Simulation summary

Compound, Symmetry, Case, Theory, Remark, Result
alpha-alumina, -, "C(O), total magnetic moment 0 μB for q = +6 and 1 μB for q = +5, metastable configuration at q = +5", DFT-r2SCAN, "it has rearranged away from the named sites; one charge is never the lowest (negative U); the same atoms are lower as another defect; an unsure charge correction; such barriers missed their lab check, and real ones can be far lower", "Marcus barrier for electron capture in charge state +6 1.83 eV; ΔEb for hole capture, q = +5 (classical, from potential energy curves along the configuration coordinate) 0.00 eV; non-radiative hole-capture barrier by Marcus theory, starting from charge state +5 0.00 eV"
beta-silicon nitride, -, "(O(i) + O(i)) complex, total magnetic moment 0 μB for q = -2 and 1 μB for q = -3, metastable configuration at q = -2", HISS, "a lower electronic state was found; one charge is never the lowest (negative U); the pair isn't bound at some charges; other motions may carry the capture; from an extrapolated curve; such barriers missed their lab check, and real ones can be far lower", "non-radiative hole-capture barrier by Marcus theory, starting from charge state -3 0.00 eV"
HZO (HfZrO4), Pc, "V(Hf), M_tot = 0 μ_B at q = 0, M_tot = 1 μ_B at q = -1", DFT-HSE06, "the same atoms are lower as another defect; a lower electronic state was found; the carrier changes its orbital on the way; one vibration describes it poorly; such barriers missed their lab check, and real ones can be far lower", Marcus barrier for electron capture in charge state 0 0.06 eV
cubic yttrium oxide, -, "V(Y), on Y bonded to 6 O at 2.28 Å on average, magnetization 0 μB per cell at charge -1 and 1 μB per cell at charge -2, not the lowest-energy form at charge -2", DFT-HSE06, "one charge is never the lowest (negative U); a lower electronic state was found; one vibration describes it poorly; the host also self-traps holes; from an extrapolated curve; such barriers missed their lab check, and real ones can be far lower", "non-radiative hole-capture barrier by Marcus theory, starting from charge state -2 0.18 eV"